First-principles data

Task: estimate the rev-vdW-DF2 result for the reaction Ir(acac)(CO)2* + O* → Ir(acac)(CO)* + CO2* on Ir(111) precovered with 5.0 O per nm² (1.61 nm² cell, acac: acetylacetonate) (remark: the barrier may be too high, as the path starts above the reactants' lowest state; the barrier may be too low, as DFT didn't follow the whole path; DFT didn't follow the whole path).
Answer: d_TS(Ir-C), breaking bond 2.14 Å, C···O distance in the TS geometry (bond making) 1.94 Å, ν_imag of the transition state (magnitude, slab frozen) 379 cm⁻¹, net charge on the adsorbate at the saddle point (Bader partitioning) -0.72 e and zero-point vibrational energy correction to the forward reaction barrier -0.05 eV